At the ωB97X-D3(BJ) level, the gas-phase reaction C6H5NH2 + cyclo[OSiH2OSiH2OSiH2] → C6H5NHSiH2OSiH2OSiH2OH (second reactant: a molecular model of a siloxane ring of three Si; surface modeled: silica) shows an activation entropy ΔS‡ at 298 K and 1 bar for the singlet pathway from isolated reactants of -174.5 J/(mol K) and a ΔZPE‡ (singlet, relative to separated reactants) of 1.2 kJ/mol.

According to RPBE//r²SCAN+rVV10, initially bare CoSi2(111), ending in a Si-Co-Si trilayer, after adsorbing 24.6 H per nm² (1.10 nm² cell) (remark: a rebuilt layer, which a real surface needn't reach) has a vacuum level relative to the Fermi level of 4.48 eV and a work-function difference, modified minus unmodified surface of -0.57 eV.

At the r²SCAN+rVV10 level, ZnS (wurtzite) (stress-free, single domain) (remark: not checked against measurements) shows an e33 of 0.21 C/m2, an e31 of -0.17 C/m2, an e15 of -0.13 C/m2 and a piezoelectric modulus e31,f of a laterally clamped film of -0.24 C/m2.

According to rev-vdW-DF2 on r²SCAN+rVV10 geometries, one Mn atom on free-standing monolayer 1T-PtS2 with two S vacancies, one in each face and as close as they can be (remark: the same calculation in r2SCAN+rVV10 missed its lab check; the empty opening is metastable; a lower state that displaces an atom of the sheet isn't counted) has a maximum binding energy over all sites, relative to the free atom (positive = bound) of 3.83 eV and a ΔE_min (ref. adatom on pristine sheet) of -1.12 eV.

According to LDA, N-doped monoclinic ZrO2 (P21/c) with N on 3.12% of anion sites and charge-compensating vacancies on 1.56% of O sites (coherent with the polar phase's (111) plane at +2% biaxial strain, in its own energetically preferred orientation, Zr32O61N2 simulation cell) (remark: not checked against measurements) has a shortest pseudocubic lattice parameter of 4.932 angstrom, a median of the three pseudocubic lattice parameters of 5.084 angstrom and a longest pseudocubic lattice constant of 5.297 angstrom.

According to PBEsol on rescaled r²SCAN geometries, a free-standing 0.21 nm thick (0001) film of Ru [P63/mmc] (1 atomic layer, 300 K, current along [1-100]) (remark: not checked against measurements) has a ballistic conductance per unit width at E − EF = -0.2 eV of 10.5 G₀/nm, a ballistic conductance per unit width at E − EF = -0.1 eV of 10.2 G₀/nm, a ballistic conductance per unit width at E − EF = +0.1 eV of 9.87 G₀/nm and a ballistic conductance per unit width at E − EF = +0.2 eV of 9.72 G₀/nm.

According to r²SCAN+rVV10//rev-vdW-DF2, *Ti(NH3)Br → *Ti(NH3) + *Br on the N/Ti-terminated TiN(100) facet (remark: the same calculation in rev-vdW-DF2 missed its lab check; the top lies below the separated reactants or products) has an intrinsic activation energy of the surface step, from the adsorbed reactant of 0.95 eV.

At the r²SCAN level, polar orthorhombic (Pca21) ZrO2 with Ce on 18.8% of the cation sites (stress-free, one quasi-random Zr26Ce6O64 cell, uniform polarization reversal with the polar and spacer layers swapping roles) (remark: the same calculation in r2SCAN+rVV10 missed its lab check; real films switch at far lower fields) shows an Ec,int from the path's maximum slope, forward direction of 4.1 MV/cm and an intrinsic coercive field for backward switching, from the steepest slope of the energy path of 4.6 MV/cm.

According to r²SCAN on HSE06 geometries, the Au–B complex (AuSi–BSi) in Si (charge 0, spin 1, about C1 symmetry, nucleus: B with 3 Si at 2.05 to 2.06 Å and 1 Au at 2.27 Å, part of the defect and with the most spin) (remark: the ground state is unsure) has a ¹¹B nuclear quadrupole coupling eQV_zz/h of 0.93 MHz and a spin-up minus spin-down electron count in the atom's Voronoi cell of 0.318 electrons.

At the B2GP-PLYP-D3(BJ)//ωB97X-D3(BJ) level, the electron-attachment-induced fragmentation of vapor-phase GaH(AsH3) into Ga(AsH3)⁻ and neutral H (remark: not checked against measurements) shows a thermochemical reaction threshold ΔE(0 K) of 2.39 eV.

At the LDA level, HfO2:Si (polar orthorhombic, Pca2_1) with Si on 3.12% of cation sites and 1.56% of O sites vacant, the vacancies uncompensated (0 GPa, Hf31SiO63 quasirandom supercell, single configuration) (remark: not checked against measurements) shows a bulk modulus (Voigt–Reuss–Hill average) of 232 GPa and a G_VRH of 114 GPa.

At the HSE level, interstitial hydrogen close to the interface of a HfO2/SiO2 bilayer on (001)-oriented Si0.75Ge0.25 biaxially strained to the Si lattice constant (Si0.75Ge0.25 side of interface 4 with SiO2 (lower Si0.75Ge0.25(001) face), distance 0.4 Å, bonded neighbors 2 Si for charge +1 and 1 Si for charge -1) (remark: one site in one model; shallow levels aren't counted) shows a stable defect charge at EF − EV = 0, with EV that of Si0.75Ge0.25 of 1 e and a stable charge state for the Fermi level at the Si0.75Ge0.25 conduction band minimum of -1 e.